Relaxed structures from a DFT study of interstitial H at the Al core of the 30° Shockley partial in AlSb (F-43m)

They can include metastable forms and reference structures, such as a clean host or a free molecule. Learned potentials proposed many of the starting structures, and made any amorphous part.

The defect in the dipole's cell (Al288HSb288, charge +1), relaxed in r2SCAN:
577
Lattice="23.3494 -21.4254 1.0394 22.1577 21.4254 -0.9375 0 0 17.4789" pbc="T T T"
Sb 13.612 10.246 -0.4
Al 16.154 11.127 -0.266
Al 31.295 11.135 -0.324
Sb 18.73 6.684 -0.212
Sb 26.312 6.668 -0.173
Al 21.258 7.564 -0.175
Al 28.826 7.556 -0.235
Sb 21.229 10.238 -0.193
Sb 28.79 10.226 -0.241
Al 23.753 11.124 -0.187
Sb 16.182 13.81 -0.242
Sb 23.754 13.799 -0.151
Al 18.721 14.696 -0.162
Al 26.272 14.689 -0.182
Sb 23.874 3.105 -0.085
Al 18.801 4.012 -0.137
Al 26.386 3.996 -0.111
Sb 18.788 17.376 -0.071
Sb 26.298 17.364 -0.102
Al 16.573 0.456 0.049
Al 21.328 18.283 -0.043
Sb 14.118 -0.489 0.135
Al 24.01 0.435 0.053
Al 14.142 -3.17 0.298
Al 29.272 -3.116 0.26
Sb 31.914 -7.562 0.421
Sb 34.469 -3.905 0.407
Al 11.684 -6.868 0.498
Al 34.445 -6.616 0.521
Sb 11.711 -4.238 0.505
Sb 9.136 -7.635 0.643
Al 6.643 -3.15 0.768
Al 37.048 -3.111 0.865
Sb 6.696 -0.458 0.927
Al 4.248 0.486 1.038
Sb 44.891 -0.461 1.164
Al 42.392 0.451 1.226
Al 35.039 0.764 1.174
Sb 37.373 -0.461 1.286
Sb 4.61 3.142 1.315
Al 7.179 4.01 1.391
Sb 7.239 6.689 1.493
Al 37.63 4.121 1.578
Sb 37.639 6.772 1.638
Al 9.79 7.543 1.701
Sb 12.441 3.072 1.824
Sb 35.135 3.312 1.844
Al 32.593 7.611 1.812
Sb 32.572 10.272 1.839
Al 12.343 11.165 1.76
Sb 14.911 6.68 1.867
Sb 30.098 6.68 1.942
Sb 17.43 10.245 1.932
Sb 10.435 -0.67 1.992
Al 14.969 4.003 1.952
Al 30.158 4.006 1.982
Sb 22.526 6.672 2.018
Al 17.447 7.567 1.959
Al 25.045 7.558 2.008
Sb 25.012 10.23 1.994
Al 19.963 11.128 1.989
Al 27.529 11.114 1.951
Sb 19.978 13.805 2.024
Sb 27.52 13.785 1.984
Al 22.506 14.696 2.044
Sb 20.077 3.114 2.07
Sb 27.658 3.105 2.077
Al 22.598 4 2.084
Sb 22.56 17.373 2.133
Al 25.084 18.281 2.111
Sb 25.32 -0.457 2.234
Sb 32.894 -0.424 2.219
Al 20.239 0.447 2.246
Al 27.834 0.434 2.197
Sb 17.732 -0.45 2.293
Al 12.82 0.446 2.252
Sb 20.405 -18.294 2.382
Al 22.927 -17.387 2.35
Sb 22.995 -14.712 2.436
Al 25.524 -13.821 2.448
Al 22.996 -6.684 2.449
Sb 22.934 -4.011 2.378
Al 17.878 -3.122 2.403
Al 25.456 -3.128 2.385
Al 17.993 -13.786 2.493
Sb 17.986 -11.12 2.527
Sb 25.551 -11.143 2.48
Al 28.083 -10.258 2.529
Al 20.503 -10.239 2.48
Sb 20.476 -7.568 2.464
Sb 28.08 -7.577 2.501
Al 15.421 -6.705 2.547
Sb 15.378 -4.031 2.497
Sb 30.583 -4.002 2.481
Al 33.115 -3.078 2.536
Al 30.614 -6.685 2.581
Al 10.399 -3.284 2.616
Sb 33.165 -11.184 2.69
Al 12.936 -10.286 2.671
Sb 12.922 -7.625 2.708
Sb 35.712 -7.56 2.74
Al 7.872 -6.756 2.839
Sb 7.885 -4.093 2.901
Al 38.262 -6.715 2.974
Al 8.161 0.456 2.997
Sb 38.318 -4.03 3.057
Al 40.878 -3.144 3.159
Sb 3.081 -0.462 3.232
Al 0.59 0.459 3.292
Sb 41.106 -0.464 3.393
Al 38.632 0.494 3.454
Sb 8.502 3.081 3.56
Sb 38.818 3.16 3.739
Al 36.378 7.611 3.85
Al 11.08 3.908 3.942
Sb 11.075 6.612 3.916
Al 33.837 4.134 4.006
Sb 33.848 6.781 4.001
Al 13.61 7.549 4.029
Sb 13.612 10.245 3.97
Al 31.306 11.142 4.035
Al 28.828 7.568 4.128
Sb 28.797 10.239 4.125
Al 16.151 11.131 4.106
Sb 16.173 13.817 4.133
Sb 16.257 3.112 4.178
Sb 31.392 3.14 4.197
Al 18.791 4.001 4.235
Al 26.385 4.001 4.25
Sb 18.724 6.675 4.159
Sb 26.317 6.673 4.19
Al 21.254 7.56 4.195
Sb 21.23 10.236 4.175
Al 23.755 11.125 4.182
Sb 23.766 13.802 4.216
Al 18.714 14.697 4.21
Al 26.288 14.696 4.185
Al 31.575 0.479 4.342
Sb 23.876 3.108 4.277
Sb 18.771 17.376 4.303
Sb 26.342 17.375 4.264
Al 21.31 18.279 4.328
Sb 21.538 -0.454 4.418
Sb 29.084 -0.458 4.422
Al 16.408 0.449 4.444
Al 24.04 0.439 4.399
Sb 24.168 -18.289 4.53
Al 26.705 -17.386 4.547
Al 19.179 -17.38 4.59
Sb 26.781 -14.71 4.637
Al 21.742 -13.813 4.629
Sb 24.265 -7.574 4.642
Sb 19.151 -4.018 4.584
Sb 26.742 -4.017 4.592
Al 21.662 -3.125 4.552
Al 29.272 -3.128 4.633
Sb 13.879 -0.47 4.561
Sb 19.222 -14.704 4.667
Al 29.321 -13.828 4.707
Sb 21.756 -11.137 4.663
Sb 29.358 -11.145 4.728
Al 16.722 -10.253 4.725
Al 24.281 -10.25 4.662
Sb 16.698 -7.585 4.716
Al 19.21 -6.69 4.651
Al 26.794 -6.694 4.671
Al 14.099 -3.14 4.671
Sb 14.214 -11.16 4.823
Al 31.898 -10.263 4.85
Sb 31.91 -7.567 4.793
Sb 34.462 -3.935 4.793
Al 11.625 -6.694 4.874
Al 34.446 -6.643 4.898
Sb 11.591 -3.998 4.888
Sb 9.13 -7.617 5.008
Al 6.709 -3.157 5.133
Al 37.032 -3.144 5.242
Sb 6.975 -0.475 5.237
Al 4.446 0.454 5.37
Sb 44.812 -0.463 5.547
Sb 37.344 -0.467 5.615
Al 42.318 0.457 5.616
Sb 4.641 3.126 5.674
Al 7.198 4.001 5.741
Sb 7.249 6.683 5.85
Al 37.643 4.109 5.964
Sb 37.629 6.763 6.026
Al 35.081 0.725 6.115
Al 9.796 7.543 6.064
Al 12.344 11.162 6.132
Sb 12.402 3.046 6.217
Sb 35.11 3.324 6.197
Sb 14.9 6.662 6.242
Al 32.578 7.628 6.201
Sb 32.567 10.285 6.208
Al 14.948 3.978 6.331
Sb 30.083 6.697 6.315
Al 17.439 7.556 6.329
Sb 17.427 10.236 6.298
Al 27.528 11.11 6.321
Sb 20.083 3.114 6.436
Sb 27.633 3.108 6.448
Al 30.121 4.029 6.375
Sb 22.528 6.671 6.385
Al 25.047 7.556 6.375
Sb 25.012 10.227 6.363
Al 19.962 11.123 6.357
Sb 19.981 13.801 6.388
Sb 27.516 13.779 6.359
Al 22.51 14.695 6.407
Al 22.602 4 6.452
Sb 22.568 17.372 6.49
Al 25.092 18.285 6.464
Sb 17.76 -0.456 6.593
Sb 25.28 -0.463 6.608
Sb 32.813 -0.464 6.594
Al 20.259 0.446 6.576
Al 27.78 0.438 6.577
Al 22.919 -17.386 6.726
Sb 20.393 -18.293 6.764
Sb 22.989 -14.711 6.808
Al 25.517 -13.816 6.821
Sb 20.47 -7.572 6.84
Al 22.991 -6.689 6.822
Sb 15.38 -4.038 6.837
Sb 22.927 -4.016 6.752
Al 17.88 -3.127 6.757
Al 25.447 -3.132 6.756
Al 12.668 0.428 6.804
Al 17.988 -13.794 6.87
Sb 17.98 -11.127 6.904
Sb 25.547 -11.14 6.851
Al 28.081 -10.259 6.903
Al 20.498 -10.244 6.854
Sb 28.076 -7.579 6.873
Al 15.427 -6.71 6.902
Sb 30.574 -4.009 6.861
Al 33.119 -3.131 6.936
Al 12.935 -10.289 7.006
Sb 12.924 -7.63 7.001
Al 30.612 -6.694 6.956
Sb 33.167 -11.186 7.058
Sb 35.712 -7.565 7.119
Al 7.868 -6.767 7.217
Al 10.375 -3.28 7.191
Sb 7.865 -4.107 7.308
Al 38.256 -6.7 7.351
Sb 38.3 -4.011 7.452
Al 40.864 -3.138 7.534
Sb 3.119 -0.455 7.521
Al 0.62 0.459 7.603
Al 8.006 0.485 7.551
Sb 10.373 -0.663 7.807
Sb 41.025 -0.455 7.782
Al 38.523 0.486 7.922
Sb 8.466 3.112 7.95
Sb 38.791 3.152 8.139
Al 36.362 7.632 8.234
Al 11.058 3.924 8.324
Sb 11.067 6.623 8.289
Sb 13.614 10.244 8.34
Al 33.822 4.116 8.424
Sb 33.841 6.771 8.37
Al 13.607 7.549 8.399
Al 31.293 11.138 8.407
Sb 16.279 3.112 8.545
Sb 18.732 6.682 8.527
Al 28.818 7.563 8.512
Sb 21.231 10.236 8.545
Sb 28.788 10.232 8.499
Al 16.154 11.129 8.471
Sb 16.182 13.814 8.494
Sb 31.367 3.144 8.561
Al 18.803 4.01 8.602
Al 26.375 3.999 8.633
Sb 26.307 6.67 8.564
Al 21.26 7.562 8.564
Al 23.755 11.122 8.552
Sb 23.756 13.797 8.586
Al 18.722 14.697 8.573
Al 26.274 14.686 8.556
Sb 26.3 17.362 8.635
Al 31.507 0.484 8.73
Sb 23.866 3.105 8.652
Sb 18.788 17.376 8.66
Al 21.328 18.283 8.689
Sb 21.489 -0.453 8.796
Sb 29.034 -0.465 8.776
Al 23.999 0.434 8.776
Al 16.575 0.456 8.787
Sb 24.179 -18.291 8.891
Al 26.716 -17.389 8.903
Al 21.647 -3.124 8.923
Sb 14.12 -0.489 8.875
Al 19.157 -17.387 8.968
Sb 19.214 -14.711 9.043
Sb 26.785 -14.714 8.997
Al 21.735 -13.819 9.002
Sb 21.753 -11.143 9.034
Al 24.278 -10.256 9.034
Sb 24.261 -7.581 9.013
Al 19.197 -6.686 9.023
Al 26.789 -6.699 9.043
Sb 19.133 -4.013 8.956
Sb 26.731 -4.023 8.962
Al 14.143 -3.17 9.037
Al 29.256 -3.131 9.011
Al 29.328 -13.84 9.071
Sb 29.359 -11.155 9.097
Al 16.71 -10.248 9.098
Sb 16.681 -7.578 9.09
Sb 14.191 -11.128 9.196
Al 31.898 -10.268 9.22
Sb 31.908 -7.572 9.168
Al 11.685 -6.868 9.236
Sb 11.713 -4.238 9.244
Sb 34.468 -3.936 9.187
Al 34.442 -6.642 9.274
Sb 9.136 -7.633 9.377
Al 6.644 -3.151 9.505
Al 37.026 -3.067 9.639
Sb 6.699 -0.459 9.663
Al 4.252 0.486 9.771
Sb 44.878 -0.459 9.885
Al 42.375 0.451 9.946
Sb 37.164 -0.398 10.066
Sb 4.613 3.141 10.053
Al 7.181 4.009 10.13
Sb 7.24 6.688 10.233
Al 37.574 4.092 10.357
Sb 37.62 6.75 10.394
Al 9.791 7.542 10.441
Al 12.345 11.159 10.502
Sb 12.442 3.072 10.564
Sb 35.069 3.269 10.571
Sb 14.913 6.679 10.608
Al 32.572 7.639 10.566
Sb 32.564 10.294 10.576
Sb 10.437 -0.67 10.732
Al 14.97 4.003 10.692
Sb 30.085 6.688 10.689
Al 17.449 7.566 10.697
Sb 17.431 10.244 10.668
Sb 25.012 10.229 10.735
Al 19.965 11.127 10.727
Al 27.529 11.115 10.695
Sb 27.52 13.786 10.725
Sb 20.079 3.114 10.811
Sb 27.64 3.109 10.822
Al 22.6 3.998 10.829
Al 30.14 4.016 10.776
Sb 22.527 6.671 10.759
Al 25.046 7.557 10.752
Sb 19.98 13.805 10.759
Al 22.508 14.696 10.78
Al 25.085 18.28 10.846
Sb 32.732 -0.46 10.89
Al 27.764 0.437 10.947
Sb 22.562 17.373 10.866
Sb 25.269 -0.465 10.969
Sb 17.736 -0.449 11.032
Al 12.822 0.446 10.991
Al 20.243 0.446 10.986
Sb 20.401 -18.298 11.125
Al 22.924 -17.39 11.088
Sb 22.923 -4.019 11.117
Al 17.88 -3.122 11.143
Al 25.441 -3.134 11.127
Sb 22.992 -14.715 11.176
Al 17.975 -13.799 11.242
Al 25.521 -13.826 11.188
Sb 25.545 -11.149 11.22
Al 20.494 -10.247 11.221
Sb 20.468 -7.575 11.204
Sb 28.068 -7.588 11.243
Al 22.988 -6.691 11.189
Sb 15.379 -4.03 11.237
Sb 30.556 -4.02 11.232
Sb 17.977 -11.131 11.269
Al 28.078 -10.266 11.27
Al 15.422 -6.704 11.287
Al 30.6 -6.699 11.327
Al 33.078 -3.09 11.289
Sb 33.166 -11.186 11.431
Al 12.934 -10.282 11.415
Sb 12.922 -7.621 11.448
Al 10.399 -3.284 11.355
Al 35.043 0.728 11.376
Sb 35.719 -7.569 11.485
Al 7.872 -6.756 11.576
Sb 7.885 -4.092 11.64
Al 38.265 -6.705 11.709
Al 8.16 0.455 11.736
Sb 38.326 -4.023 11.794
Al 40.889 -3.144 11.894
Sb 3.083 -0.462 11.961
Al 0.594 0.459 12.012
Sb 41.135 -0.471 12.114
Al 38.637 0.407 12.211
Sb 8.502 3.08 12.3
Sb 38.802 3.104 12.48
Al 36.364 7.616 12.601
Al 11.08 3.907 12.682
Sb 11.076 6.611 12.656
Sb 33.826 6.822 12.742
Sb 13.613 10.243 12.712
Al 33.862 4.184 12.771
Al 13.61 7.547 12.769
Al 16.153 11.129 12.842
Al 31.302 11.152 12.779
Sb 16.258 3.112 12.918
Sb 31.422 3.102 12.929
Sb 18.725 6.676 12.899
Sb 26.317 6.672 12.936
Al 21.255 7.561 12.936
Al 28.829 7.568 12.883
Sb 21.23 10.237 12.915
Sb 28.796 10.24 12.87
Al 23.755 11.126 12.923
Sb 16.178 13.812 12.864
Al 18.718 14.694 12.946
Al 26.287 14.697 12.926
Sb 23.877 3.108 13.025
Al 18.793 4.001 12.976
Al 26.388 4 13.008
Sb 23.765 13.804 12.956
Sb 18.781 17.37 13.036
Sb 26.339 17.377 13.004
Al 31.474 0.404 13.073
Al 21.315 18.279 13.064
Sb 21.534 -0.454 13.165
Sb 28.985 -0.469 13.158
Al 16.412 0.449 13.185
Al 24.034 0.439 13.155
Sb 24.169 -18.29 13.265
Al 19.147 -17.394 13.326
Al 26.706 -17.386 13.284
Sb 19.15 -4.018 13.325
Sb 26.722 -4.03 13.333
Al 21.66 -3.125 13.295
Sb 13.882 -0.469 13.301
Sb 19.215 -14.716 13.407
Sb 26.783 -14.71 13.376
Al 21.734 -13.821 13.368
Al 29.322 -13.827 13.446
Sb 21.75 -11.145 13.402
Al 24.275 -10.258 13.402
Sb 24.255 -7.583 13.383
Al 19.21 -6.69 13.391
Al 26.783 -6.703 13.413
Al 14.1 -3.138 13.411
Al 29.243 -3.13 13.379
Sb 29.359 -11.145 13.468
Al 16.721 -10.251 13.467
Sb 16.698 -7.583 13.456
Sb 31.915 -7.564 13.533
Sb 34.485 -3.919 13.522
Sb 14.214 -11.156 13.565
Al 31.9 -10.259 13.589
Al 11.625 -6.691 13.614
Al 34.45 -6.624 13.63
Sb 11.591 -3.995 13.628
Sb 9.127 -7.609 13.749
Al 6.708 -3.158 13.872
Al 37.067 -3.101 13.98
Sb 6.97 -0.475 13.976
Al 35.079 0.712 14.002
Al 4.44 0.454 14.108
Sb 44.843 -0.465 14.273
Al 42.359 0.457 14.329
Sb 37.415 -0.471 14.423
Sb 4.639 3.126 14.413
Al 7.196 4 14.48
Sb 7.249 6.683 14.59
Al 37.6 4.082 14.683
Sb 37.63 6.743 14.759
Al 9.796 7.544 14.803
Sb 35.113 3.234 14.892
Al 32.572 7.646 14.945
Al 12.344 11.168 14.87
Sb 12.401 3.046 14.957
Sb 14.9 6.661 14.982
Sb 17.427 10.237 15.038
Sb 32.563 10.299 14.953
Al 14.947 3.978 15.071
Al 30.169 3.996 15.112
Sb 22.528 6.672 15.127
Sb 30.093 6.675 15.058
Al 17.439 7.557 15.068
Al 25.048 7.556 15.119
Sb 25.011 10.228 15.105
Al 19.961 11.124 15.097
Al 27.528 11.112 15.064
Sb 19.98 13.802 15.129
Sb 27.514 13.781 15.1
Al 22.508 14.697 15.148
Sb 32.904 -0.414 15.19
Sb 20.083 3.115 15.178
Sb 27.659 3.107 15.196
Al 22.603 4 15.196
Sb 22.565 17.375 15.231
Al 25.09 18.286 15.205
Sb 17.762 -0.455 15.336
Al 20.261 0.447 15.324
Al 27.781 0.436 15.348
Sb 25.28 -0.462 15.366
Sb 20.394 -18.292 15.492
Al 22.916 -17.385 15.46
Sb 22.991 -14.711 15.545
Sb 22.926 -4.016 15.494
Al 17.881 -3.126 15.498
Al 25.445 -3.131 15.501
Al 12.667 0.427 15.543
Al 17.98 -13.798 15.606
Al 25.518 -13.815 15.559
Sb 17.98 -11.129 15.643
Sb 25.548 -11.139 15.589
Al 28.082 -10.256 15.641
Al 20.497 -10.245 15.593
Sb 20.47 -7.573 15.58
Sb 28.079 -7.577 15.61
Al 15.427 -6.707 15.641
Al 22.989 -6.689 15.563
Sb 15.381 -4.035 15.578
Sb 30.581 -3.998 15.589
Al 33.108 -3.052 15.617
Al 12.934 -10.284 15.746
Sb 12.925 -7.625 15.741
Al 30.613 -6.68 15.69
Sb 33.168 -11.184 15.797
Sb 35.714 -7.558 15.852
Al 10.373 -3.28 15.931
Al 7.867 -6.767 15.961
Sb 7.863 -4.107 16.049
Al 38.265 -6.713 16.084
Sb 38.326 -4.033 16.17
Al 40.884 -3.142 16.269
Sb 3.119 -0.454 16.264
Al 0.62 0.46 16.348
Al 8.001 0.484 16.291
Sb 10.37 -0.663 16.546
Sb 41.135 -0.469 16.509
Al 38.653 0.453 16.617
Sb 8.463 3.112 16.69
Sb 38.805 3.136 16.846
Sb 11.066 6.623 17.028
Al 36.364 7.635 16.954
H 34.655 0.828 17.111
Al 11.056 3.924 17.063
Al 33.9 4.097 17.119
Sb 33.853 6.759 17.088
Al 13.605 7.552 17.138
Sb 16.277 3.112 17.285
Sb 31.441 3.108 17.296
Al 31.656 0.433 17.42
Sb 21.497 -0.451 17.545
Sb 29.126 -0.449 17.509
Sb 24.176 -18.289 17.628
Al 26.714 -17.388 17.642
Al 19.157 -17.386 17.698
Sb 26.786 -14.712 17.736
Al 21.74 -13.816 17.739
Sb 19.136 -4.011 17.697
Sb 26.745 -4.016 17.7
Al 21.649 -3.121 17.665
Sb 19.222 -14.71 17.775
Al 29.329 -13.837 17.81
Sb 29.362 -11.15 17.835
Sb 21.758 -11.14 17.772
Al 24.282 -10.251 17.772
Al 16.713 -10.245 17.834
Sb 16.684 -7.575 17.829
Sb 24.268 -7.576 17.752
Al 19.199 -6.684 17.762
Al 26.796 -6.691 17.78
Sb 14.195 -11.125 17.931
Al 31.901 -10.26 17.957
